Calculated properties

orthorhombic Sc3RhGaAl2Ge2 [Amm2, orthorhombic]; LAK (remark: doubtful: it includes the strain energy of another functional's geometry); formation energy per atom: -0.83 eV/atom
orthorhombic Sc-Cu-Ag compound Sc4Cu3Ag3 [Amm2, orthorhombic]; DFT (PBEsol); formation energy per atom: -0.25 eV/atom
LaRuNiAs2 [P4/nmm]; BEEF-vdW (remark: doubtful: it includes the strain energy of another functional's geometry); formation energy per atom: -0.81 eV/atom
Pb3SeSTe [C2/c]; PET-OMAD-S (machine-learned potential); formation energy per atom: -0.46 eV/atom
orthorhombic Cs4H2FBr [Pmmm, orthorhombic]; DFT (LDA); formation energy per atom: -1.33 eV/atom
orthorhombic Ga2GeO5 [Cmcm, orthorhombic]; MACE-MPA-0+D3(BJ) (machine-learned potential); formation energy per atom: -1.97 eV/atom
Nb3VSe8 [Imm2]; r2SCAN+D3(BJ) (remark: doubtful); formation energy per atom: -0.96 eV/atom
monoclinic La-Ir-Al compound La2Ir2Al3 [C2/m, monoclinic]; DFT (r2SCAN); formation energy per atom: -0.87 eV/atom